Within transition-state theory with Eckart tunneling on ωB97M-V//ωB97X-D3(BJ), the gas-phase protolysis TaH3Cp2 + N2H4 → TaH2(NH2NH)Cp2 + H2 (remark: this method missed its lab check on rates; part of the path wasn't followed, so the barrier may be higher) is found to have a log10 of the reaction probability per collision (100 °C, high-pressure limit) of -32.5, a log10 of the reaction probability per collision (200 °C, high-pressure limit) of -26.7, a log10 of the reaction probability per collision (300 °C, high-pressure limit) of -22.9 and a log10 of the reaction probability per collision (400 °C, high-pressure limit) of -20.2. the protolytic elimination of CH4 from SiCl(CH3)3 + PH3 to form CH3SiCl(CH3)PH2 in the gas phase was studied in transition-state theory with Eckart tunneling on ωB97M-V//ωB97X-D3(BJ) (remark: this method missed its lab check on rates), where its log10 of the reaction probability per collision (100 °C, high-pressure limit) equals -43.2, its log10 of the reaction probability per collision (200 °C, high-pressure limit) equals -35.0, its log10 of the reaction probability per collision (300 °C, high-pressure limit) equals -29.7 and its log10 of the reaction probability per collision (400 °C, high-pressure limit) equals -25.9. Within transition-state theory with Eckart tunneling on ωB97M-V//ωB97X-D3(BJ), the exchange reaction GaF3(g) + GeH4(g) → GaHF2(g) + GeH3F(g) (remark: not checked against measurements) is found to have a log10 of the reaction probability per collision (100 °C, high-pressure limit) of -6.9, a log10 of the reaction probability per collision (200 °C, high-pressure limit) of -6.1, a log10 of the reaction probability per collision (300 °C, high-pressure limit) of -5.6 and a log10 of the reaction probability per collision (400 °C, high-pressure limit) of -5.2. the gas-phase oxidative addition WCp2 + CH4 → WH(CH3)Cp2 was studied in transition-state theory with Eckart tunneling on ωB97M-V//ωB97X-D3(BJ) (remark: this method missed its lab check on rates; needs a change of spin, so may be far slower; may be far slower at low pressure; a path in another spin may be far faster; strong spin-orbit coupling is left out), where its log10 of the reaction probability per collision (100 °C, triplet path, high-pressure limit) equals -27.1, its log10 of the reaction probability per collision (200 °C, triplet path, high-pressure limit) equals -22.0, its log10 of the reaction probability per collision (300 °C, triplet path, high-pressure limit) equals -18.6 and its log10 of the reaction probability per collision (400 °C, triplet path, high-pressure limit) equals -16.2. the gas-phase abstraction Rh(EtCp)(chd) + OH → Rh(cyclo[C(CH2CH2)CHCHCHCH])(chd) + H2O (chd: 1,3-cyclohexadiene) was studied in transition-state theory with Eckart tunneling on ωB97M-V//ωB97X-D3(BJ) (remark: not checked against measurements; overstated, as the saddle lies below the reactants), where its log10 of the reaction probability per collision (100 °C, high-pressure limit) equals -3.6, its log10 of the reaction probability per collision (200 °C, high-pressure limit) equals -3.8, its log10 of the reaction probability per collision (300 °C, high-pressure limit) equals -3.8 and its log10 of the reaction probability per collision (400 °C, high-pressure limit) equals -3.9. Within transition-state theory with Eckart tunneling on ωB97M-V//ωB97X-D3(BJ), the Nb(CH2)(CH3)2Cl2 + HCl abstraction channel of the gas-phase Cl + Nb(CH3)3Cl2 reaction (remark: not checked against measurements) is found to have a log10 of the reaction probability per collision (100 °C, high-pressure limit) of -0.8, a log10 of the reaction probability per collision (200 °C, high-pressure limit) of -1.0, a log10 of the reaction probability per collision (300 °C, high-pressure limit) of -1.2 and a log10 of the reaction probability per collision (400 °C, high-pressure limit) of -1.3. Within transition-state theory with Eckart tunneling on ωB97M-V//ωB97X-D3(BJ), the Al(CH3CH)(C2H5)2 + HF abstraction channel of the gas-phase F + Al(C2H5)3 reaction (remark: in ωB97M-V at 300 °C it's limited by collisions, so only an upper bound; overstated, as the saddle lies below the reactants; the pair may be trapped as a complex) is found to have a log10 of the reaction probability per collision (100 °C, high-pressure limit) of 0.0, a log10 of the reaction probability per collision (200 °C, high-pressure limit) of 0.0, a log10 of the reaction probability per collision (300 °C, high-pressure limit) of 0.0 and a log10 of the reaction probability per collision (400 °C, high-pressure limit) of 0.0. Within transition-state theory with Eckart tunneling on ωB97M-V//ωB97X-D3(BJ), the gas-phase silylation Rh(MeCp)(chd) + SiH4 → Rh(SiH3)(chd) + MeCpH (MeCpH: 1-methylcyclopentadiene, chd: 1,3-cyclohexadiene) (remark: not checked against measurements; part of the path wasn't followed, so the barrier may be higher; a far lower saddle may exist; another path may be far faster) is found to have a log10 of the reaction probability per collision (100 °C, high-pressure limit) of -23.9, a log10 of the reaction probability per collision (200 °C, high-pressure limit) of -18.7, a log10 of the reaction probability per collision (300 °C, high-pressure limit) of -16.0 and a log10 of the reaction probability per collision (400 °C, high-pressure limit) of -14.1. Within transition-state theory with Eckart tunneling on ωB97M-V//ωB97X-D3(BJ), the gas-phase ligand exchange TaH3I2 + SiH4 → TaH4I + SiH3I (remark: not checked against measurements) is found to have a log10 of the reaction probability per collision (100 °C, high-pressure limit) of -14.7, a log10 of the reaction probability per collision (200 °C, high-pressure limit) of -12.0, a log10 of the reaction probability per collision (300 °C, high-pressure limit) of -10.7 and a log10 of the reaction probability per collision (400 °C, high-pressure limit) of -9.9. the gas-phase protolysis Al(CH3CH(CH3)O)(CH3)2 + HI → Al(CH3CH(CH3)O)(CH3)I + CH4 was studied in transition-state theory with Eckart tunneling on ωB97M-V//ωB97X-D3(BJ) (remark: this method missed its lab check on rates), where its log10 of the reaction probability per collision (100 °C, high-pressure limit) equals -7.6, its log10 of the reaction probability per collision (200 °C, high-pressure limit) equals -7.0, its log10 of the reaction probability per collision (300 °C, high-pressure limit) equals -6.6 and its log10 of the reaction probability per collision (400 °C, high-pressure limit) equals -6.3. Within transition-state theory with Eckart tunneling on ωB97M-V//ωB97X-D3(BJ), the protolytic elimination of HBr from TaH2Br3 + H2 to form TaH3Br2 in the gas phase (remark: this method missed its lab check on rates) is found to have a log10 of the reaction probability per collision (100 °C, high-pressure limit) of -21.1, a log10 of the reaction probability per collision (200 °C, high-pressure limit) of -17.2, a log10 of the reaction probability per collision (300 °C, high-pressure limit) of -14.6 and a log10 of the reaction probability per collision (400 °C, high-pressure limit) of -12.8. Within transition-state theory with Eckart tunneling on ωB97M-V//ωB97X-D3(BJ), the gas-phase ligand exchange Mo(CH3)Cl4 + Al(CH3)3 → Mo(CH3)2Cl3 + Al(CH3)2Cl (remark: not checked against measurements; in ωB97M-V at 300 °C it's limited by collisions, so only an upper bound; overstated, as the saddle lies below the reactants) is found to have a log10 of the reaction probability per collision (100 °C, high-pressure limit) of 0.0, a log10 of the reaction probability per collision (200 °C, high-pressure limit) of 0.0, a log10 of the reaction probability per collision (300 °C, high-pressure limit) of -0.2 and a log10 of the reaction probability per collision (400 °C, high-pressure limit) of -0.7.